Calculated properties

At the r²SCAN level, F<sub>i</sub> migration in PtAl<sub>2</sub> (Fm-3m, cubic) (at the highest saddle for diffusion in three dimensions, F next to 3 Al) shows a jump length of F of 1.85 angstrom.